With r²SCAN+rVV10, we obtain for the reaction O-SiMe3* + NH3 → O-H* + SiMe3(NH2) (inhibitor's displacement; following O-H* + SiMe3(NMe2) → O-SiMe3* + HNMe2; the grafted Si is bonded to one O of the surface) on hydroxylated α-cristobalite SiO2(101) with 4.9 single silanols per nm² (1.63 nm² simulation cell) a length of the newly formed H-O bond in the product of 0.96 Å.
With r²SCAN+rVV10, we obtain for the reaction BuPO3H2 → O2P(OH)Bu* + H* (by O-H scission; BuPO3H2 = butylphosphonic acid) on amorphous HfO2 film surface with an areal OH density of 6.7/nm² (1.19 nm² periodic slab model) (remark: one patch of a glass that a learned potential made) a H–O bond length of the newly formed bond in the product of 1.02 Å and an O–Hf bond length of the newly formed bond in the product of 2.14 Å.